With r²SCAN+D3(BJ), we obtain for tetradymite-type Bi₂Te₂Se [#166] a min. optical phonon freq. at Γ (imag. as negative) of 37.10 cm-1.

With MACE-MPA-0 (machine-learned potential), we obtain for AlRh₂Ta [#139] a min. optical phonon freq. at Γ (imag. as negative) of 109.3 cm-1.